Calculated properties

Ba2CaRe2N6 [C2/m] by r²SCAN shifted to the HSE06 gap -> refractive index at 589 nm (at 15° from c) 2.21, refractive index at 589 nm (along b) 2.51, refractive index at 589 nm (at 17° from a) 2.53
Li2NpSe3 [Cmmm] by r²SCAN shifted to the HSE06 gap -> refractive index at 589 nm (along a) 2.88, refractive index at 589 nm (along b) 2.56, refractive index at 589 nm (along c) 2.84
BaGe2F6 [C2/c] by r²SCAN shifted to the HSE06 gap -> refractive index at 589 nm (along b) 1.62, refractive index at 589 nm (at 18° from c) 1.62, refractive index at 589 nm (at 55° from a) 1.64
BaNb3O7N [Cm] by r²SCAN shifted to the HSE06 gap -> refractive index at 589 nm (at 14° from a) 2.22, refractive index at 589 nm (at 15° from c) 2.39, refractive index at 589 nm (along b) 2.47
NaCd2GaF8 [Cmmm] by r²SCAN shifted to the HSE06 gap -> refractive index at 589 nm (along a) 1.46, refractive index at 589 nm (along b) 1.47, refractive index at 589 nm (along c) 1.49
Tl2HfCl4F2 [C2/m] by r²SCAN+rVV10 shifted to the HSE06 gap -> refractive index at 589 nm (at 44° from c) 1.90, refractive index at 589 nm (along b) 2.00, refractive index at 589 nm (at 33° from a) 2.05
PtSnO4 [I41md] by r²SCAN shifted to the HSE06 gap -> refractive index at 589 nm (across c) 2.43, refractive index at 589 nm (along c) 2.56
RbTaOI4 [C2] by r²SCAN+rVV10 shifted to the HSE06 gap -> refractive index at 589 nm (along b) 2.32, refractive index at 589 nm (nearly perpendicular to the ab plane) 2.75, refractive index at 589 nm (at 3° from a) 3.16
Sr2Sn(OH)8 [P21/c] by r²SCAN shifted to the HSE06 gap -> refractive index at 589 nm (along b) 1.65, refractive index at 589 nm (at 28° from c) 1.65, refractive index at 589 nm (at 51° from a) 1.66
CdAl4As4S [R3m] by r²SCAN shifted to the HSE06 gap -> refractive index at 589 nm (across c) 2.97, refractive index at 589 nm (along c) 3.01
RbLaSnS4 [P21/m] by r²SCAN+rVV10 shifted to the HSE06 gap -> refractive index at 589 nm (at 28° from c) 2.25, refractive index at 589 nm (along b) 2.31, refractive index at 589 nm (at 11° from a) 2.37
RbAgYCl5 [C2/c] by r²SCAN+rVV10 shifted to the HSE06 gap -> refractive index at 589 nm (at 33° from a) 1.72, refractive index at 589 nm (at 50° from c) 1.75, refractive index at 589 nm (along b) 1.76